{"formula": "Bi2Se4Zn", "sg": "R-3m, No. 166", "case": "isolated sheet, 1-layer", "xc": "PET-MAD-S 1.6+D3(BJ) (machine-learned potential)", "E_form [eV per atom]": -0.43}